Crystal & Case & Functional & Remark & net Mo GPC at 200 °C [atoms/nm²] & net Mo GPC at 300 °C [atoms/nm²] & net Mo GPC at 400 °C [atoms/nm²] \\
\hline
thermal ALD of Mo on Mo(110) from Mo(CO)6, then (CH3)3CNH2 & doses: 10 Pa for 2 s then 100 Pa for 10 s, with 5 s purges & a mean-field microkinetic model on r²SCAN+rVV10//rev-vdW-DF2 (worse than guessing on published processes) & this model missed its lab check; the model has no sink for the precursor's carbon, so any that stays limits growth; saturation is unsure, as dense layers rebuild the surface; unlimited, CVD-like growth from an endless supply of gas, with solid C favoured & 4.8 & 1200 & 29000 \\